Computed values

r2SCAN+rVV10 run on RbYSe2 (space group P63/mmc, hexagonal) finished: energy offset between the first and second valence bands = 0.00 eV
r²SCAN run on Zr3Fe8Al (space group R3m) finished: ⟨q_Bader⟩(Zr) = 1.36 e, ⟨q_Bader⟩(Fe) = -0.59 e, ⟨q_Bader⟩(Al) = 0.61 e
r²SCAN run on KLa2NbO6 (space group C2/m, monoclinic) finished: 4d-projected electron count per Nb site in the occupied bands = 2.6, barycentre of the filled part of the Nb 4d band referenced to the valence band edge E_v = -3.11 eV, 2p-projected electron count per O site in the occupied bands = 4.8, barycentre of the filled part of the O 2p band referenced to the valence band edge E_v = -1.59 eV
r²SCAN run on Nb4AuSnC2 (space group P-6m2, hexagonal) finished: bulk resistivity times mean free path along the axis where the product is largest = 87.5 ×10⁻¹⁶ Ω m²
r2SCAN+U run on KCoF6 (space group R-3m) finished: minimum Co–F interatomic distance = 1.75 Å, minimum K–F interatomic distance = 2.83 Å
r²SCAN run on Nb5Au (space group Cmmm, orthorhombic) (remark: metallic, and in good metals electrons carry most of the heat) finished: bulk/shear modulus ratio = 2.94, P-wave velocity V_P = 5.11 km/s, shear wave velocity = 2.47 km/s, average speed of sound = 2.78 km/s, Debye temperature = 317 K, minimal lattice thermal conductivity (k_min) = 0.82 W/m-K
r2SCAN+U+rVV10 run on Al2VBr8 (space group C2/m, monoclinic) finished: total magnetic moment per atom = 0.00 μB per atom
r2SCAN+rVV10 run on C14H16CoO9 (space group P-1, triclinic) finished: average Bader volume of Co = 9.3 Å3, average Bader volume of H = 4.5 Å3, average Bader volume of C = 8.9 Å3, average Bader volume of O = 14.8 Å3